IrCo10Ni3 [No. 156] / DFT-PBEsol / density of states within about 0.4 eV of the Fermi level 1.069 states/eV per atom / spin polarisation near the Fermi level -45.99 % / shear modulus (Hill average) 116.5 GPa / Young's modulus (Hill average) 301.9 GPa / elastic constant C11 422.9 GPa / elastic constant C12 192.0 GPa
TaMn2B4 [Immm], P substituting for B (3-fold site), 1 in 20 / HISS / density of states within about 0.4 eV of the Fermi level 0.190 states/eV per atom / spin polarisation near the Fermi level 5.04 % / net spin moment of the cell 29.18 μB / largest spin moment on one atom 3.232 μB
CaMg2Rh [Pnma], In substituting for Mg, 1 in 16 / DFT-r2SCAN / density of states within about 0.4 eV of the Fermi level 0.473 states/eV per atom
Ba2CoNiGa4 [No. 2] / DFT-PBEsol / density of states within about 0.4 eV of the Fermi level 0.673 states/eV per atom / energy of mixing from BaNiGa2 and BaCoGa2 in the Cmcm structure -0.616 meV/atom
CrIr5 [P4/mmm] / DFT-PBEsol / density of states within about 0.4 eV of the Fermi level 0.922 states/eV per atom
La4Al3O10 [I4/mmm] / DFT-HSE06 / density of states within about 0.4 eV of the Fermi level 0.103 states/eV per atom
Sr2Mg4SnGe3 [No. 21], Ca_Sr, 1-in-6 replacement / DFT-HSE06 (remark: doubtful) / density of states within about 0.4 eV of the Fermi level 0.145 states/eV per atom
TiTaCr4 [No. 216], Mn_Ti, 1-in-4 replacement / r2SCAN+SOC / density of states within about 0.4 eV of the Fermi level 0.679 states/eV per atom / net spin moment of the cell 4.455 μB / largest spin moment on one atom 3.579 μB / largest orbital moment on one atom, in size 0.005 μB
Mo3WSb6 [No. 8] / DFT-PBEsol / density of states within about 0.4 eV of the Fermi level 0.491 states/eV per atom / energy of mixing from Mo2Sb3 and W2Sb3 in the C2/m structure 0.529 meV/atom
HfIrAl5 [No. 123] / DFT-r2SCAN / density of states within about 0.4 eV of the Fermi level 0.305 states/eV per atom
UNiSn [F-43m], Cu substituting for Ni, 1 in 8 / DFT (LDA) / density of states within about 0.4 eV of the Fermi level 2.217 states/eV per atom / spin polarisation near the Fermi level 75.91 % / net spin moment of the cell 16.34 μB / largest spin moment on one atom 1.748 μB
Zr5Ti3N8 [No. 123] / DFT-HSE06 / density of states within about 0.4 eV of the Fermi level 0.310 states/eV per atom